Computed values

r2SCAN meta-GGA run on Ga2BAs3 (space group I-4m2), (100) surface, t_film = 9.4 Å finished: ionisation energy = 4.76 eV
DFT (PBEsol) run on Sc-Ta-Co compound Sc3TaCo4 (space group P4/mmm), Pt_Co (8-fold site), substituted fraction x = 1/16 (remark: doubtful) finished: density of states N(E) averaged over approximately EF ± 0.4 eV = 0.758 states/eV per atom, total magnetic moment per cell = 6.186 μ_B, maximum site-projected spin moment = 0.678 μ_B
HSE06+D3(BJ) run on Ta2Sn3S2Se8 (space group P3m1), N_S (next to 3 Ta), substituted fraction x = 1/6 finished: density of states N(E) averaged over approximately EF ± 0.4 eV = 0.241 states/eV per atom
r2SCAN meta-GGA run on Ag-In compound Ag5In (space group R3m), Zn_In, substituted fraction x = 1/4 (remark: doubtful) finished: density of states N(E) averaged over approximately EF ± 0.4 eV = 0.264 states/eV per atom
r²SCAN+D3(BJ) run on YbOBr (space group P4/nmm), nanosheet, 1L finished: cleaving energy = 0.31 J/m2
B3LYP run on double perovskite Ca2OsInO6 (remark: not the ground state) finished: calculated widest DOS gap near the Fermi level EF = 2.217 eV, calculated ε(lowest unoccupied) − ε(highest occupied) = 2.217 eV, maximum site-projected spin moment = 1.667 μ_B
PBEsol+D3(BJ) run on ZnLuGaSeTe3 (space group P1) finished: calculated VBM–CBM gap = 0.72 eV
DFT-LDA run on Zr3NiCu2Al3 (space group P31m), Ag substituting for Cu, 1 in 6 finished: density of states N(E) averaged over approximately EF ± 0.4 eV = 0.606 states/eV per atom
r2SCAN meta-GGA run on ZrAuCu (space group P-6m2), Zn substituting for Cu, 1 in 12 finished: length of lattice vector a = 4.485 angstrom, lattice constant c = 2.922 angstrom, average nearest-neighbor distance at the 11-coordinate dopant site = 2.878 angstrom, ΔV_atom/V_atom = 0.148 %
BEEF-vdW run on ruthenium boride Ru2B3 (space group P6_3/mmc) finished: density of states N(E) averaged over approximately EF ± 0.4 eV = 0.228 states/eV per atom
r²SCAN+rVV10 run on FrRbMnF6 (space group F-43m), (110) surface, 12.5 Å film finished: magnetization M = 0.33 μ_B/atom
DFT (PBEsol) run on Hf-Zr-Fe-Cu compound Hf3ZrFe4Cu2 (space group P1) finished: volume = 14.8 Å³/atom
r²SCAN+D3(BJ) run on TaWS3Se (space group Cm) finished: volume = 19.3 Å³/atom
HSE06 hybrid DFT run on barium strontium fluoride BaSrF2 (space group R-3m), (11-20) surface, t_film = 4.4 Å (remark: doubtful: it includes the strain energy of another functional's geometry) finished: specific surface energy = 0.34 J/m2
r2SCAN meta-GGA run on Hf6CrPb2 (space group P-62m) finished: density ρ = 13.22 g/cm3, average nearest-neighbor distance = 2.825 angstrom, length of lattice vector a = 8.015 angstrom, lattice constant c = 3.472 angstrom, mean interatomic distance between lead and its 9 nearest neighbouring atoms = 3.088 angstrom
r2SCAN meta-GGA run on lanthanum manganese germanide LaMn3Ge2 (space group P6_3/mmc) (remark: doubtful) finished: K0 = 65 GPa
r²SCAN+D3(BJ) run on Ni5AsTeSe (space group Cmcm) finished: density ρ = 7.890 g/cm3, average nearest-neighbor distance = 2.373 angstrom, length of lattice vector a = 5.153 angstrom, unit-cell edge length b = 18.07 angstrom, lattice constant c = 5.199 angstrom, mean interatomic distance between selenium and its 4 nearest neighbouring atoms = 2.316 angstrom
DFT (PBEsol) run on zirconium titanium silicide ZrTiSi2 (space group Pmn2_1), (100) surface, t_film = 5.6 Å finished: work function φ = 3.94 eV
WC run on ScCd3InO6 (space group R3m) finished: calculated widest DOS gap near the Fermi level EF = 0.395 eV, calculated ε(lowest unoccupied) − ε(highest occupied) = 0.395 eV
r2SCAN meta-GGA run on Na2CdGeSe4 (space group I-4), Na_Cd^0, supercell of 32 atoms finished: total magnetic moment per cell = 0.998 μ_B, maximum site-projected spin moment = 0.064 μ_B
HSE06 hybrid DFT run on CdSiP2 (space group I-42d), (110) surface, 10.0 Å film finished: average nearest-neighbor distance = 2.298 angstrom, height difference between the highest and lowest nuclei in the film = 9.068 angstrom, shortest interatomic distance = 2.129 angstrom
r²SCAN+SOC run on Na2CdSTe (space group P3m1), (11-20) surface, t_film = 4.6 Å finished: CBM depth below vacuum = 2.13 eV
AM05 run on barium lanthanum selenide BaLa2Se3 (space group P-3m1) (remark: doubtful: it includes the strain energy of another functional's geometry) finished: formation enthalpy = -2.05 eV atom⁻¹
r²SCAN+rVV10 run on Y-Cu-Pb compound YCuPb (space group P6_3mc), (10-10) surface, t_film = 11.8 Å finished: work function φ = 4.46 eV
r²SCANh run on Rb4IrO4 (space group C2/m), neutral O vacancy, 36-atom cell (remark: doubtful) finished: calculated widest DOS gap near the Fermi level EF = 0.569 eV
optPBE-vdW run on magnetite (Fe3O4), Re_Fe (6-fold site), 16.7% Re-doped (remark: doubtful) finished: density of states N(E) averaged over approximately EF ± 0.4 eV = 0.762 states/eV per atom, electron spin polarization in an energy window around EF = -79.85 %, total magnetic moment per cell = 19 μ_B, maximum site-projected spin moment = 3.632 μ_B
r2SCAN meta-GGA run on Mg-Au-Bi compound MgAu2Bi (space group P4/mmm), Mg_Au^0, supercell of 32 atoms finished: mean outward NN displacement Δr around the defect = -0.032 angstrom, displacement d_max of the most displaced host atom = 0.286 angstrom
HISS run on Pt5Ag4 (space group I4/mmm) finished: density of states N(E) averaged over approximately EF ± 0.2 eV = 0.311 states/eV per atom
PET-OMat-S (machine-learned potential) run on iridium bismuth phosphide IrBiP (space group P2_1/c) finished: K0 = 128 GPa
r²SCAN+D3(BJ) run on Hf4Ni4BiSb3 (space group Fmm2) finished: density ρ = 10.13 g/cm3, average nearest-neighbor distance = 2.566 angstrom, length of lattice vector a = 6.370 angstrom, unit-cell edge length b = 8.013 angstrom, lattice constant c = 19.56 angstrom, average nearest-neighbor distance for bismuth atoms = 2.736 angstrom
HSE06 hybrid DFT run on Nb-W compound Nb3W4 (space group R3), V_W^0 (site 2 of 2), supercell of 35 atoms finished: density of states N(E) averaged over approximately EF ± 0.4 eV = 0.575 states/eV per atom
r2SCAN meta-GGA run on LaCu3Ga4 (space group P4/mmm), neutral Ga vacancy, 32-atom cell, from the pure elements finished: formation energy = 1.63 eV